Calculated properties

Task: estimate the DFT-r2SCAN result for the 11 O atoms (those within 4 Å of the defect) at an O vacancy (charge +2; the missing O was bonded to 3 In and 1 Zn; nearest metals Zn at 2.1 Å, In at 2.4 Å, In at 2.5 Å, In at 3.0 Å and Zn at 3.7 Å) in non-crystalline In-Zn oxide of metal composition In:Zn = 2:1 (remark: not checked against measurements; a learned potential made the glass; includes a lasting rearrangement of the glass; without the cell's charged background, about 0.2 eV higher per unit of positive charge).
Answer: average initial-state O 1s BE shift vs. the same atoms in the defect-free cell 0.02 eV